Calculated properties

- dangling bond on an In atom bonded to two As and one O, close to the interface of In-terminated InAs(001) with Al₂O₃, 0.5 Å into the InAs from interface 2, the lower cation-terminated (001) face of InAs against Al2O3, Fermi level at the VBM of InAs, against H2 molecules: HISS (remark: one site in one model; a charge may be bound only by the small cell; not checked against measurements) formation energy from the H-passivated site (charge -1) 1.92 eV